Calculated properties

compound & symmetry & method & result \\
\hline
Pd$_{8}$InTe$_{2}$ & C2/m, no. 12 & r2SCAN meta-GGA & electrons per atom (filled shells, Te 5s) 1.7; band centre from the Fermi level (filled shells, Te 5s) -12.42 eV; electrons per atom (filled shells, Te 5p) 3.9; band centre from the Fermi level (filled shells, Te 5p) -4.78 eV \\
VRh$_{2}$Pt$_{6}$ & C2/m, no. 12 & r2SCAN meta-GGA & elastic constant (C46) -2.4 GPa \\
Cd$_{2}$PdBr$_{8}$ & C2/m, no. 12 & HSE06 hybrid DFT & computed band gap 1.6 eV \\
Ni2RhPt8 & C2/m & r2SCAN meta-GGA & states at the Fermi level 1.07 per eV per atom \\